DFT results

formula; case; theory; remark; segregation energy from its most stable site in bulk Ir (negative if bound) (most stable site) [eV]
S at the Σ7 (321)[-111] symmetric tilt grain boundary in fcc Ir; 1.21 solute atoms per nm²; RPBE; the same calculation in r2SCAN missed its lab check; -1.82